{"formula": "Ag₂HgSnS₂Te₂", "sg": "Fmm2", "xc": "rVV10", "formation enthalpy [eV per atom]": -0.2}
{"formula": "SnZrCl6", "sg": "R-3", "xc": "HSE06 hybrid DFT", "formation enthalpy [eV per atom]": -1.6}
{"formula": "SnGe₇C₂", "sg": "I4̄m2", "xc": "r2SCAN meta-GGA", "formation enthalpy [eV per atom]": 0.5}
{"formula": "BaMgSe2O6", "sg": "R-3", "xc": "SevenNet-0+D3(BJ) (machine-learned potential)", "formation enthalpy [eV per atom]": -1.9}
{"formula": "Ga₂TeS", "sg": "C2/m", "xc": "SCAN+rVV10", "formation enthalpy [eV per atom]": -0.5}
{"formula": "Ag₂SiS₃", "sg": "C2/c", "xc": "r2SCAN meta-GGA", "formation enthalpy [eV per atom]": -0.4}
{"formula": "CdNbAu2", "sg": "P4/mmm", "xc": "optB86b-vdW", "formation enthalpy [eV per atom]": -0.2}
{"formula": "ZnGa₄As₄S", "sg": "R3m", "xc": "SCAN", "remark": "doubtful: it includes the strain energy of another functional's geometry", "formation enthalpy [eV per atom]": -0.5}